{"compound": "diamond cubic silicon", "system": "Co at a substitutional site, charge -1, spin 1, about Cs symmetry, nucleus: Si with 4 Si at 2.33 to 2.36 Å, 3.89 Å from the atom with the most spin, mean of 4 alike", "method": "r²SCAN on HSE06 geometries", "remark": "the isotropic part lacks core polarization", "isotropic hyperfine constant a(²⁹Si) [MHz]": -8.65, "²⁹Si dipolar hyperfine coupling T (A∥ = a_iso + 2T) [MHz]": -1.24}